Computed values

A metal with a share of the trapped electrons at an O vacancy holding one H (charge -1; with two electrons trapped on metals) in amorphous InGaZnO4 of low density (5.24 g/cm³) was studied in LAK on r2SCAN geometries (remark: such values missed their lab check, which had only other elements; a learned potential made the glass; some sites may ionize in a larger cell; some sites include a lasting rearrangement of the glass; most sites are probably less stable than at charge +1), where its site-averaged magnitude of C_Q for ¹¹⁵In (23 sites with In in that position) equals 292 MHz, its lowest absolute value of C_Q(¹¹⁵In) across 23 sites occupied by indium equals 138 MHz, its magnitude of the ¹¹⁵In NQCC C_Q, highest of 23 In-occupied sites equals 438 MHz, its site-to-site variation in the absolute ¹¹⁵In quadrupole coupling constant C_Q (1σ, 23 indium sites) equals 81 MHz, its ¹¹⁵In NMR quadrupolar coupling magnitude abs(C_Q), averaged over the 12 sites with 3 In–O bonds each equals 307 MHz and its ¹¹⁵In NMR quadrupolar coupling magnitude abs(C_Q), averaged over the 9 sites with 4 In–O bonds each equals 284 MHz.